Simulation summary

Within DFT (r2SCAN), the (100) Ni1 P2 Zr1 surface (P4/nmm) (7.2 Å film) is found to have a N(E) within ~0.2 eV of EF of 0.614 states/eV per atom. Br6 Ge2 Sr1 (C2/m) was studied in PET-MAD-S 1.6 (machine-learned potential) (remark: doubtful: it includes the strain energy of another functional's geometry), where its heat of formation equals -1.28 eV/atom.